Computed values

Crystal; Symmetry; Case; Functional; DOS near E_F (about ±0.2 eV) [states/eV per atom]; Average Fermi velocity [10⁵ m/s]
zinc germanium nitride; P-6m2; lattice fixed to that of ZnSiN2; DFT (LDA); 0.267; 4.556